Computed values

Calculations on an As vacancy with added 2 H near the interface of Al2O3 on Ga-terminated GaAs(001) (1.7 Å into the GaAs from interface 1, the upper cation-terminated (001) face of GaAs against Al2O3) with r2SCAN (remark: one site in one model; shallow levels aren't counted; includes a wider rearrangement of the stack) yield an equilibrium trap charge state with the Fermi level at Ev of GaAs of 1 e and a stable charge state at the CBM of GaAs of -1 e.